Calculated properties

Task: estimate the r²SCAN result for interstitial Mn in ZrNi2Si2 (space group I4/mmm).
Answer: change of the cell's net moment with one Mn atom added 4 μB